DFT results

Formula	Symmetry	System	Functional	Result
magnesium hafnium oxide (MgHf₂O₅)	Cmcm	+0.75% [001] uniaxial strain	PET-OMat-S (machine-learned potential)	E_strained − E_unstrained 0.492 meV atom⁻¹; stress along the uniaxial loading direction (positive for tension) 1.548 GPa
cesium iron gallium sulfide (Cs₂FeGaS₄)	C2	under biaxial strain of +1.5% in the (001) plane	SevenNet-l3i5 (machine-learned potential)	E_strained − E_unstrained 0.987 meV atom⁻¹; mean biaxial stress (tension positive) 0.315 GPa